Simulation summary

Formula & Case & Method & Remark & Activation free energy at 25 °C (largest rise from the reactants or any earlier minimum) [kJ/mol] & Base-10 logarithm of the per-bond Eyring rate in s⁻¹ at 25 °C and an etchant concentration of 1 mol L⁻¹ \\
\hline
aqueous oxidation of the Si-Si bond of Si(OSiH3)(SiH3)(OH)-SiH3 (a cluster model of silicon with oxygen) by HO2⁻ & multistep oxidation in 1 M etchant with 3 extra explicit solvent waters & LC-ωPBE-D3(BJ)/SMD//B3LYP-D4 & this method missed its lab check & 52.6 & 3.6 \\